Q: What does r2SCAN+rVV10 give for the reaction SiH2* → SiH* + H* (decomposition of an adsorbed fragment; the group's H moves to a surface Si atom that is bonded to its site) bridging neighbouring atoms of two dimers in one row (Si and Si) on otherwise clean Si(001)-2×1 with one Ge atom replacing the atom at the nearest equivalent top site not bonded to the site (periodic surface cell, 2.36 nm²) (remark: the reference surface relaxed to a lower form)?
A: The zero-point correction to the activation barrier is -0.09 eV and the zero-point correction to the reaction energy is -0.01 eV.